compound & space group & method & ion-clamped dielectric constant (r²SCAN) & experimental value \\
\hline
B2 RbF & - & r2SCAN meta-GGA & 2.25 & RbF (Fm-3m): electronic permittivity 1.93 \\
monoclinic ZnP$_{2}$O$_{6}$ & C2/c & r2SCAN meta-GGA & 2.66 & - \\
rhombohedral Be$_{2}$TiO$_{4}$ & R-3 & r2SCAN meta-GGA & 3.57 & - \\
trigonal La$_{3}$Ga$_{5}$SiO$_{14}$ & P3 & r2SCAN meta-GGA & 3.71 & - \\
B3 AlSb & - & r2SCAN meta-GGA & 10.15 & electronic permittivity 10.2 (cubic) \\
monoclinic LiDyO$_{2}$ & P2$_{1}$/c & r2SCAN meta-GGA & 3.49 & - \\
monoclinic KNaB$_{2}$Te$_{2}$O$_{10}$ & C2 & r2SCAN meta-GGA & 3.71 & - \\
cubic LiCu$_{3}$HfTe$_{4}$ & P-43m & r2SCAN meta-GGA & 7.45 & - \\
K2Ba3Mg2H12 & R-3m & r2SCAN meta-GGA & 3.69 & - \\
tetragonal Ti$_{2}$Co$_{2}$GeTe & I-42d & r2SCAN meta-GGA & 18.54 & - \\
orthorhombic Al$_{2}$TeO$_{6}$ & Pnma & r2SCAN meta-GGA & 3.55 & - \\
trigonal MgCd$_{8}$TeS$_{8}$ & P-31m & r2SCAN meta-GGA & 8.24 & - \\
Sb2Si2O7 & P-1 & r2SCAN meta-GGA & 3.40 & - \\
tetragonal ordered MgSe$_{0.75}$S$_{0.25}$ & I-42m & r2SCAN meta-GGA & 4.13 & - \\
Ga5Al3SiO14 & Cm & r2SCAN meta-GGA & 3.35 & - \\
tetragonal Mg$_{2}$CdZn$_{2}$S$_{5}$ & I-4m2 & r2SCAN meta-GGA & 4.70 & - \\